First-principles data

formula; method; remark; Cahill-Pohl minimum thermal conductivity at 300 K [W/(m K)]; Cahill-Pohl minimum thermal conductivity at high temperature [W/(m K)]; longitudinal speed of sound [km/s]; transverse speed of sound [km/s]
amorphous In0.55Ga0.45Ox; r2SCAN+rVV10; a learned potential made the glass; 0.97; 1.1; 5.22; 2.65
amorphous Si40Te60; r2SCAN+rVV10; "a learned potential made the glass; its conductivities tend to be high"; 0.28; 0.28; 2.52; 1.40